Computed values

r2SCAN run on La3ZnN (P4/mmm) finished: ρ(300 K) = 70 μΩ·cm
r2SCAN run on MgPt4ZnSb (P4/mmm) finished: ρ(300 K) = 6 μΩ·cm